Computed values

formula	symmetry	theory	elastic shear modulus [GPa]	Young's modulus [GPa]
IrAl3	P63/mmc	r2SCAN	63	169